We ran r²SCAN on Li2CeAs2 (P-3m1, No. 164) and found that its modulus of elasticity in shear is 33 GPa and its Young's modulus is 81 GPa. We ran r²SCAN on CeTiGe (I4/mmm, No. 139) and found that its modulus of elasticity in shear is 48 GPa and its Young's modulus is 119 GPa. We ran r²SCAN on YFe4Si2 (Pnnm) and found that its modulus of elasticity in shear is 76 GPa and its Young's modulus is 192 GPa. We ran r²SCAN on YFe5B2 (Immm) and found that its modulus of elasticity in shear is 102 GPa and its Young's modulus is 256 GPa. When Ni2In-type Rb2S is calculated with r²SCAN, the modulus of elasticity in shear is 8 GPa and the Young's modulus is 22 GPa. When PbFCl-type BaBrF is calculated with r2SCAN+rVV10, the modulus of elasticity in shear is 21 GPa and the Young's modulus is 54 GPa. We ran r²SCAN on Ti4MnSb2 (I4/mcm, No. 140) and found that its modulus of elasticity in shear is 59 GPa and its Young's modulus is 143 GPa. When Zr3Pd4Bi4 (I-42m, No. 121) is calculated with r²SCAN, the modulus of elasticity in shear is 39 GPa and the Young's modulus is 103 GPa.